The H interstitial in SrTiSiO₅ in #15 was studied in r2SCAN with HSE06 band edges (remark: further charges may be stable), where its no. of unpaired e⁻ (charge +1) equals 0.00 and its no. of unpaired e⁻ (charge 0) equals 1.
Within r2SCAN+U, a configurationally random alloy of Sr₂V₀.₇₅Ru₀.₂₅O₄ in #139 (remark: One of its two starts of the spins gave no result, and may have been far lower, so its energies are only upper limits) is found to have a cell volume per atom of 13.4 Å³ per atom.
Interstitial Se in Cd4TeSe3 in P-43m was studied in r2SCAN+rVV10 with HSE06 band edges, where its no. of unpaired e⁻ (charge +2) equals 0.00, its no. of unpaired e⁻ (charge +1) equals 1 and its no. of unpaired e⁻ (charge 0) equals 0.00.
Y₂FeCrO₆(111) surface in #14 (top layer O, then 3 O, from the bulk band edges) was studied in r2SCAN+U, where its electron affinity (EA) equals 3.91 eV.
Within r2SCAN+rVV10 with HSE06 band edges, interstitial Te in Cd₄Te₃Se in #215 is found to have a no. of unpaired e⁻ (charge +2) of 0.00, a no. of unpaired e⁻ (charge +1) of 1 and a no. of unpaired e⁻ (charge 0) of 0.00.
Within r²SCAN, beta-PtO₂(010) surface in #58 (top layer O, then Pt, from the bulk band edges) is found to have an electron affinity (EA) of 6.37 eV.
Diffusion of Zn-site Sc via Zn vacancies in ZnSe (charge state -1) was studied in HSE06, where its migration barrier in all three dimensions equals 1.34 eV and its maximum saddle-point energy of jumps in which the solute moves equals 0.50 eV.
A self-trapped electron in Cu2InAlTe4 in I-4 was studied in r2SCAN+rVV10 (remark: no self-trapped carrier was found), where its energy gain of the trapped state over the delocalized state equals 0.00 eV.
Ge vacancy in Cu2CdGeSe4 in Pmn21 was studied in r2SCAN with HSE06 band edges (remark: further charges may be stable), where its trap level E_t − E_v (2−/−) equals 0.47 eV and its trap depth E_c − E_t (2−/−) equals 0.47 eV.
Interstitial Pd diffusion in α-quartz GeO₂ in #152 (charge state +2) was studied in HSE06, where its E_m along [0 0 1] equals 0.86 eV.
Within r²SCAN, a configurationally random alloy of Y₅Ge₂.₂₅In₀.₇₅ in #193 is found to have a formation energy from the elements of -0.82 eV atom⁻¹.
Within r2SCAN+rVV10, a configurationally random alloy of Sb₀.₅Bi₁.₅S₃ in #62 is found to have a mixing energy of 0.2 meV per atom, a regular solution parameter Ω of 0.003 eV per shared site, a ρ of 6.24 g cm⁻³ and an excess volume over the linear Vegard interpolation between end members of 0.2 %.
LaInWO₆(101̄2) surface in #163 (top layer O, then 2 O) was studied in r²SCAN, where its surface energy per unit area equals 0.80 J/m^2.
PtSe4 in P21/c was studied in r2SCAN+rVV10, where its energy per unit area required to peel a layer from the bulk equals 24.2 meV/Å², its exfoliation energy E_exf equals 83 meV per atom, its monolayer density of states at the Fermi level equals 0.27 per eV per atom, its band overlap energy of an isolated layer equals 0.08 eV and its work function of the layer equals 5.05 eV.
Within HSE06, TiFeRhAl(100) surface in #216 (top layer TiAl, then FeRh, from the bulk band edges) is found to have an electron affinity (EA) of 3.18 eV.
A Te-on-Pd antisite defect in BaPdTeO₆ in #149 was studied in DD-RSH-CAM (remark: further charges may be stable), where its trap level E_t − E_v (0/2+) equals 3.51 eV and its trap depth E_c − E_t (0/2+) equals 1.41 eV.
Be-site Li in Cd₃BeTe₄ in #215 was studied in r2SCAN+rVV10 with HSE06 band edges, where its trap level E_t − E_v (−/0) equals 0.13 eV and its trap depth E_c − E_t (−/0) equals 1.97 eV.
Within r²SCAN, Y₃Cu₃Sb₄(211) surface in #220 (top layer Cu, then Sb) is found to have a work function Φ of 4.80 eV.
Within r2SCAN with HSE06 band edges, O-site F in Ag₂InGaO₄ in #164 (2d site at (1/3, 2/3, 0.42)) is found to have a trap level E_t − E_v (0/+) of 1.70 eV and a trap depth E_c − E_t (0/+) of 0.05 eV.
Within r²SCAN, Fe on Ga's site next to Ge on Ga's site in wurtzite GaN in P63mc is found to have a pair binding energy (energy cost of separating the pair) for (Fe_{Ga}–Ge_{Ga})• formed from Fe_{Ga}× + Ge_{Ga}• of 0.02 eV and a pair binding energy (energy cost of separating the pair) for (Fe_{Ga}–Ge_{Ga})× formed from Fe_{Ga}′ + Ge_{Ga}• of 0.55 eV.
Within r2SCAN+rVV10, a neutral P vacancy in K₄PdP₂S₈ in #2 (P-rich regime) (remark: ends as S on P's site beside a vacancy of S) is found to have a formation energy of the unrelaxed defect of 7.17 eV and a change in total magnetic moment of 1 μ_B.
TcSO₆F in #14 was studied in r2SCAN+rVV10, where its energy per unit area required to peel a layer from the bulk equals 13.7 meV/Å², its exfoliation energy E_exf equals 27 meV per atom, its monolayer ionization energy equals 9.04 eV and its single-layer electron affinity equals 5.55 eV.
The (001) surface of La3RuSi3 in C2/m (ending in LaSi over La) was studied in r²SCAN, where its direction-averaged surface stress (tensile positive) equals 1.8 N/m.
Within r2SCAN+rVV10, a random alloy of Ba1.875Sr1.125GeO in Pnma is found to have an average first-neighbour Ba–O interatomic distance of 2.71 angstrom and an average first-neighbour Sr–O interatomic distance of 2.59 angstrom.
Within r2SCAN with HSE06 band edges, In-site Mg in orthorhombic LaInO₃ in #62 is found to have a luminescence band width at 300 K for capture of an electron by the defect with charge 0 of 0.57 eV.
Within HSE06, a Ti–Mg defect pair (Ti_{Hf}–Mg_{Hf}) in HfO₂ in #29 (remark: the host may rearrange around Mg_Hf–Ti_Hf(+1); a lower state of Mg_Hf–Ti_Hf(+1) may be missing; shallow levels aren't counted) is found to have a highest stable charge state q_max of 1 e.
Within r2SCAN with HSE06 band edges, a P vacancy in Zn₂Sn₂AsP₃ in #5 (4c site at fractional coordinates (0.25, 0.26, 0.77), growth optimized for forming this defect) (remark: further charges may be stable) is found to have a defect formation energy at mid-gap of 1.35 eV.
Within r²SCAN, double perovskite NaPr₂IrO₆(010) surface (top layer O, then O) (remark: 4f moments left out) is found to have a sphere-integrated magnetic moment of the topmost iridium atoms of 0.71 μ_B.
A neutral W vacancy in W₂Fe₅SiB₂ in #127 (W-rich regime) was studied in r²SCAN, where its formation energy of the unrelaxed defect equals 3.14 eV and its change in total magnetic moment equals 0.0 μ_B.
The (0001) surface plane of La₂O₂(CN₂) in #164 (top layer O, then La) was studied in r²SCAN, where its Δz of surface O (positive away from the slab center) equals -0.03 angstrom.
Within r²SCAN, Dy₃CuGeS₇(101̄0) surface in #173 (top layer half a plane of Cu, then 2 S) is found to have a Δz of surface Cu (positive away from the slab center) of -0.70 angstrom.
BaMn(PO₄)F₂(001) surface in #14 (top layer O, then O (out of BaPO), F, BaP (out of BaPO) and O, from the bulk band edges) was studied in r2SCAN+U, where its electron affinity (EA) equals 5.57 eV.